According to DFT-r2SCAN, TiCu4ZnAl2 (space group P4/mmm) has a free-carrier plasma energy without interband screening of 4.89 eV, a smallest eigenvalue of the unscreened plasma frequency tensor of 4.21 eV, a first (lowest) plasmon energy of 15.26 eV, a plasmonic quality factor −ε1/ε2 at 633 nm of 0.14, a solar energy absorption of an opaque layer of 40 % and a T_vis of a 10 nm film of 23 %. According to DFT-r2SCAN, Co2PdPt (space group Cmmm) has a net magnetic moment μ of 1.21 Bohr magnetons per atom. At the DFT-r2SCAN level, Fe7Pt6 (space group R-3m) shows a mean net atomic charge of Fe from Bader analysis of 0.48 e and a mean net atomic charge of Pt from Bader analysis of -0.56 e. According to r²SCAN+rVV10, ZnIn₃AsTe₄ (space group P1) has a C24 of -7.1 GPa, a C25 of 0.3 GPa, a C26 of -0.1 GPa, a C34 of 6.6 GPa, a C35 of -0.3 GPa and a C36 of 0.2 GPa. According to DFT-r2SCAN, LaMg3Pt2 (space group Immm) has a ρλ along the worst axis of 35.6 ×10⁻¹⁶ Ω m². At the DFT-r2SCAN level, the Ta-Mo-Co compound TaMoCo₆ (space group Pmm2) shows a Co–Co nearest-neighbor distance of 2.39 Å, a nearest-neighbour bond length d(Mo–Co) of 2.52 Å and a nearest-neighbour bond length d(Ta–Co) of 2.54 Å. According to DFT-r2SCAN, the Ag-In compound Ag₂In₃ (space group P-3m1) has a calculated electronic band gap of 0.00 eV. At the r²SCAN+U level, FrNi(CO3)2 (space group R-3) shows a magnetic moment on the nickel atom of 1.57 μB and a magnetic moment on the oxygen atom of -0.07 μB. According to r²SCAN+rVV10, Ag₂CdSnSe₄ (silver cadmium tin selenide) (space group Pm) has a Fermi-level DOS including spin-orbit effects of 0.04 per eV per atom. At the DFT-r2SCAN level, Ca₃PtN (calcium platinum nitride) (space group Pnma) shows an elastic shear modulus of 31.3 GPa, an elastic modulus (E) of 80.8 GPa, a lateral contraction ratio ν of 0.29, a mass per unit volume of 5.15 g/cc, a bulk modulus of elasticity of 64.6 GPa and an elastic anisotropy index Aᵁ of 0.13. According to DFT-r2SCAN, the Y-Pd-Zn compound Y₂PdZn₂ (space group C2/m) has a volume of 21.2 Å³ per atom. At the DFT-r2SCAN level, Hf₂ZnGe₄ (hafnium zinc germanide) (space group Cmcm) shows a real part ε1 of the complex permittivity for 633 nm light of 5.7 and an Im(ε) at 633 nm of 29.